Computed values

## intergranular diffusion of nitrogen along the Σ5(310)[001] symmetrical tilt boundary of bcc tungsten
PBEsol results
remark: the same calculation in r2SCAN missed its lab check
diffusion activation energy along [001], including any defect formation: 1.15 eV
diffusion activation energy along [1-30], including any defect formation: 1.36 eV
activation energy in the easiest direction minus the bulk value: 0.39 eV
segregation-corrected activation energy difference, Qgb + E_seg − Q_bulk (easiest direction): -1.99 eV

## amorphous Hf0.5Zr0.5O2 on amorphous SiO2, Si atom (bonded to 4 O at 1.57 to 1.73 Å; 2.1 Å from the defect's centre; 1.6 Å into the amorphous SiO2 from the interface) at an O vacancy (charge +2; 3.1 Å into the amorphous SiO2 from the interface) in a stack
PBEsol ΔSCF on HSE06 geometries results
remark: atoms' shifts narrowly missed their lab check; one small model of the interface; includes a wider rearrangement of the stack; the frozen core made Si's shifts 12% too large in test molecules
ΔBE (Si 2p, same atom, with defect minus without): 0.35 eV
initial-state component of the Si 2p CLS vs. the same atom in the defect-free cell: 0.39 eV
final-state contribution to the Si 2p core-level shift relative to the same atom without the defect: -0.04 eV

## AlN (space group P63mc), ordered alloy with O on 1 of 8 N sites, wurtzite structure, neutral Al8N7O cell of symmetry Cm, in shear on (10-10) along [-12-10], other stresses relaxed
HSE06 on r2SCAN geometries results
remark: the cell distorts with no load, and only one orientation of that was followed; on a coarse k-mesh that may miss the band edges
band gap at the r2SCAN peak stress (highest occupied to lowest unoccupied level, zero if the solute adds carriers): 0.63 eV

## ordered Mg0.25Zn0.75Se (space group P-43m, cubic), Y dopant on a Zn site, alloy with ordered site occupancies
r2SCAN with HSE06 band edges + a hydrogenic model with r2SCAN's band mass results
remark: the host's gap may be too narrow; this method missed its lab check
(+/0) defect level above the top of the valence band: 2.61 eV
(+/0) defect level below the bottom of the conduction band: 0.03 eV

## amorphous mixed oxide of indium, gallium and zinc in the atomic proportions 3:1:1, O atom (of a hydroxyl; neighbours In at 2.17 Å (which has 5 O), In at 2.37 Å (6 O), In at 2.55 Å (6 O); H at 0.993 Å; 0.99 Å from the defect) at interstitial H (charge +1; as a hydroxyl; nearest metals In at 2.4 Å, Zn at 2.6 Å, In at 2.6 Å, In at 2.9 Å and Ga at 3.0 Å), 1 eV broadening applied, energy calibrant: measured ZnO peak
r2SCAN with half a core hole results
remark: such values missed their lab check; a learned potential made the glass
photon energy of the 5th of 5 absorption maxima at the oxygen K edge: 545.4 eV

## fluorine interstitial close to the amorphous Al2O3/amorphous InGaZn4O7 interface, 5.3 Å from interface 1 in a-Al2O3, bonded to 2 Al for q = +1 and to 1 Al for q = -1
TASK results
remark: one site in one model; shallow levels aren't counted; its depth differs with its charge
stable charge state across the a-InGaZn4O7 band gap: -1 e

## Ta4N5 (space group I4/m, tetragonal), migration of the F interstitial, via a kick-out step in which F replaces a lattice N atom
r2SCAN+rVV10 on rescaled r2SCAN geometries results
remark: not checked against measurements; one hop wasn't confirmed by a DFT saddle, so a barrier may be higher
diffusion barrier along [001] without ZPE correction: 3.10 eV
ZPE-corrected migration barrier in the [001] direction (ZPE from r2SCAN): 3.10 eV

## 4H-silicon carbide (space group P6_3mc, hexagonal), B dopant on a C site next to a Ge dopant on a Si site, 4H polytype, charge 0, spin 1/2, on the hexagonal site of Si and the quasi-cubic site of C, about C1 symmetry, nucleus: C with 4 Si at 1.89 Å, 6.2 Å from the atom with the most spin
HSE06 results
¹³C hyperfine tensor eigenvalue with the smallest absolute value: -0.83 MHz
¹³C hyperfine principal value A2 (intermediate in magnitude): -0.90 MHz
A(¹³C) principal value (largest in magnitude): 19.9 MHz
core-polarization correction to the ¹³C Fermi-contact hyperfine coupling: -7.95 MHz